Calculations on Ti2CuGe (space group P4/mmm, No. 123) (-0.5% biaxial strain in the (001) plane) with r2SCAN meta-GGA yield a minimum optical phonon frequency ω_min at the Γ point (imaginary modes negative) of 122.5 cm-1.
With PET-OMat-S (machine-learned potential), we obtain for ordered Cs0.5Rb1.5Te (space group P-4m2, No. 115) a minimum optical phonon frequency ω_min at the Γ point (imaginary modes negative) of 38.96 cm-1.
Calculations on SrPd2In (space group P63/mmc) (-1% uniaxial strain along [11-20]) with r2SCAN meta-GGA yield a minimum optical phonon frequency ω_min at the Γ point (imaginary modes negative) of 36.80 cm-1.
Calculations on BaCu2HfS4 (space group I222) with DFT (PBEsol) yield a minimum optical phonon frequency ω_min at the Γ point (imaginary modes negative) of -29.38 cm-1, a mean high-frequency relative permittivity of 7.237 and an orientationally averaged refractive index in the long-wavelength limit of 2.690.
With DFT (PBEsol), we obtain for BaRhZn2 (space group R-3m) a minimum optical phonon frequency ω_min at the Γ point (imaginary modes negative) of 49.50 cm-1.
With HSE06 hybrid DFT, we obtain for Ni2Al (space group Cmc21, No. 36) (at 5 GPa) a minimum optical phonon frequency ω_min at the Γ point (imaginary modes negative) of 85.89 cm-1.
Calculations on SrIr2Si2 (space group I4/mmm, No. 139) with HSE03 yield a minimum optical phonon frequency ω_min at the Γ point (imaginary modes negative) of 133.3 cm-1.
Calculations on AgIn5S4Se4 (space group P-42m, No. 111) with DFT (PBEsol) yield a minimum optical phonon frequency ω_min at the Γ point (imaginary modes negative) of 34.48 cm-1, an orientation-averaged phonon thermal conductivity at 300 K of 2.328 W m⁻¹ K⁻¹, a κph(300 K) perpendicular to the c axis of 2.796 W m⁻¹ K⁻¹, a c-axis component of the lattice thermal conductivity tensor at 300 K of 1.392 W m⁻¹ K⁻¹ and a Tr(κL)/3 at 300 K with zero isotopic mass variance of 2.342 W m⁻¹ K⁻¹.
Calculations on MgAsO3 (space group R-3, No. 148) with DFT (PBEsol) (remark: doubtful: two programs disagree under PBEsol) yield a minimum optical phonon frequency ω_min at the Γ point (imaginary modes negative) of 77.22 cm-1.
Calculations on PtPdSi4 (space group P4/mmm, No. 123) with DFT (PBEsol) yield a minimum optical phonon frequency ω_min at the Γ point (imaginary modes negative) of 83.18 cm-1.
Calculations on geikielite (MgTiO3) (space group R-3, No. 148) (+2% biaxial strain in the (11-20) plane) with DFT (PBEsol) yield a minimum optical phonon frequency ω_min at the Γ point (imaginary modes negative) of 210.1 cm-1, a mean high-frequency relative permittivity of 4.735 and an orientationally averaged refractive index in the long-wavelength limit of 2.176. Measurements on unstrained MgTiO3 (geikielite (hexagonal), R-3) find a refractive index of 2.19 (mean index).
With HISS, we obtain for CaTiPt2Sn (space group I-4m2, No. 119) a minimum optical phonon frequency ω_min at the Γ point (imaginary modes negative) of 75.54 cm-1.
With DFT (PBEsol), we obtain for Zn3Cd3SeTe5 (space group P3m1) a minimum optical phonon frequency ω_min at the Γ point (imaginary modes negative) of 20.42 cm-1 and a κph(300 K) perpendicular to the c axis of 2.818 W m⁻¹ K⁻¹.
Calculations on Al4P2AsSb (space group R3m, No. 160) (+3% biaxial strain in the (0001) plane) with r2SCAN meta-GGA yield a minimum optical phonon frequency ω_min at the Γ point (imaginary modes negative) of 57.78 cm-1, an orientation-averaged phonon thermal conductivity at 300 K of 27.11 W m⁻¹ K⁻¹, a κph(300 K) perpendicular to the c axis of 34.22 W m⁻¹ K⁻¹ and a Tr(κL)/3 at 300 K with zero isotopic mass variance of 27.35 W m⁻¹ K⁻¹.
Calculations on H (space group Pa-3, No. 205) (at 4 GPa) with HSE06+D3 yield a minimum optical phonon frequency ω_min at the Γ point (imaginary modes negative) of 145.2 cm-1.
Calculations on TlAsSe2 (space group R3m, No. 160) with DFT (PBEsol) yield a minimum optical phonon frequency ω_min at the Γ point (imaginary modes negative) of 49.83 cm-1.
With PET-OMat-S (machine-learned potential), we obtain for Ni3Sn4 (space group C2/m, No. 12) (at 20 GPa) a minimum optical phonon frequency ω_min at the Γ point (imaginary modes negative) of 109.5 cm-1.
With rVV10, we obtain for Nb3MoS8 (space group R3m, No. 160) a minimum optical phonon frequency ω_min at the Γ point (imaginary modes negative) of 76.82 cm-1.
Calculations on corundum-type In2S3 (-2% biaxial strain in the (11-20) plane) with r2SCAN meta-GGA yield a minimum optical phonon frequency ω_min at the Γ point (imaginary modes negative) of 65.35 cm-1.
Calculations on CuSnBi (space group F-43m) (at 4.5 GPa) with PET-OMAD-S (machine-learned potential) yield a minimum optical phonon frequency ω_min at the Γ point (imaginary modes negative) of 104.1 cm-1.
With DFT (PBEsol), we obtain for In2Al3PAs4 (space group I-4m2, No. 119) (+1.2% shear strain between [001] and [100]) a minimum optical phonon frequency ω_min at the Γ point (imaginary modes negative) of 46.62 cm-1.
Calculations on NaInSnF6 (space group P312) with DFT (PBEsol) yield a minimum optical phonon frequency ω_min at the Γ point (imaginary modes negative) of 51.16 cm-1, a mean high-frequency relative permittivity of 2.551, an orientationally averaged refractive index in the long-wavelength limit of 1.597 and an extraordinary minus ordinary refractive index of 0.028.
Calculations on AuCu2Zn (space group I4/mmm, No. 139) with DFT (PBEsol) yield a minimum optical phonon frequency ω_min at the Γ point (imaginary modes negative) of 103.5 cm-1, a 300 K lattice-scattering resistivity in the basal plane of 3.905 μΩ-cm, a ρph(300 K) along c of 4.125 μΩ-cm, a λe-ph of 0.251 and a mean free path le of conduction electrons at 300 K of 19.91 nm.
With EAM (force field), we obtain for TiPd7 (space group Fm-3m, No. 225) a minimum optical phonon frequency ω_min at the Γ point (imaginary modes negative) of 75.93 cm-1.